According to r2SCAN+SOC, neutral V_Hf (next to 4 C and 2 N) in HfZrCN in #119 (32-site supercell, all Δμ = 0 relative to the elemental phases) (remark: doubtful: it includes the strain energy of another functional's geometry) has a defect formation energy of 6.18 eV.